DFT results

KTl$_{2}$Li$_{3}$I$_{3}$Br$_{3}$ in Cm by DFT-r2SCAN => highest Γ-point phonon frequency of the simulation cell 219.3 cm^-1
thenardite (Na2SO4) in Fddd by DFT-PBEsol => highest Γ-point phonon frequency of the simulation cell 1123 cm^-1
Ge2BiSbSe5 in Cm by PET-MAD-S 1.6 (machine-learned potential) => highest Γ-point phonon frequency of the simulation cell 199.6 cm^-1
Ca4In4SbAs3 in R3m by DFT-PBEsol => highest Γ-point phonon frequency of the simulation cell 209.9 cm^-1, ΔE$_{mix}$ vs. R3m CaInSb and R3m CaInAs 7.953 meV/atom
zinc blende ZnS in F$\bar{4}$3m by DFT-PBE => highest Γ-point phonon frequency of the simulation cell 309.1 cm^-1
ferroelectric lithium metaniobate in R3c by DFT-PBEsol => highest Γ-point phonon frequency of the simulation cell 876.9 cm^-1
A15 Nb3Pb in Pm-3n by MACE-MPA-0 (machine-learned potential) => highest Γ-point phonon frequency of the simulation cell 144.7 cm^-1
AlInGa2P4 in No. 121 by DFT-PBEsol => highest Γ-point phonon frequency of the simulation cell 444.9 cm^-1, ΔE$_{mix}$ vs. P$\bar{4}$m2 InGaP$_{2}$ and P$\bar{4}$m2 AlGaP$_{2}$ -1.852 meV/atom
NaLi3H4 in Pm-3m by DFT-PBE => highest Γ-point phonon frequency of the simulation cell 1137 cm^-1, ΔE$_{mix}$ vs. Fm$\bar{3}$m NaH and Fm$\bar{3}$m LiH 59.05 meV/atom
Ba4SrCdO6 in Pmmm, orthorhombic by SevenNet-l3i5 (machine-learned potential) => highest Γ-point phonon frequency of the simulation cell 407.1 cm^-1
TaNb$_{5}$N$_{10}$ in Cm by MACE-MPA-0 (machine-learned potential) => highest Γ-point phonon frequency of the simulation cell 673.3 cm^-1, ΔE$_{mix}$ vs. Cmcm Ta$_{3}$N$_{5}$ and Cmcm Nb$_{3}$N$_{5}$ 3.931 meV/atom
Al$_{4}$PAs$_{2}$Sb in Pmm2 by GFN1-xTB (tight binding) => highest Γ-point phonon frequency of the simulation cell 413.4 cm^-1
Cd$_{4}$TeSe$_{3}$ in P$\bar{4}$3m by DFT-PBE => highest Γ-point phonon frequency of the simulation cell 164.2 cm^-1, ΔE$_{mix}$ vs. F$\bar{4}$3m CdTe and F$\bar{4}$3m CdSe 10.39 meV/atom
Sr$_{3}$CaPb$_{2}$Ti$_{2}$O$_{12}$ in P$\bar{4}$ by MACE-MPA-0 (machine-learned potential) => highest Γ-point phonon frequency of the simulation cell 711.6 cm^-1
TaVTi$_{2}$O$_{8}$ in Immm by PET-OMat-S (machine-learned potential) => highest Γ-point phonon frequency of the simulation cell 791.2 cm^-1, ΔE$_{mix}$ vs. Cmmm TaTiO$_{4}$ and Cmmm VTiO$_{4}$ -110.1 meV/atom
Al$_{2}$In$_{2}$PAs$_{2}$Sb in Pmm2 by PBE+D3(BJ) => highest Γ-point phonon frequency of the simulation cell 377.5 cm^-1